DFT results

[scalar-relativistic r²SCAN] isolated neutral Cd–Ta atom pair, μ < 0 if Ta is δ−, lowest-energy electronic solution found: dipole moment (2.6 Å apart) = 1.02 D, dipole moment (2.8 Å apart) = 0.95 D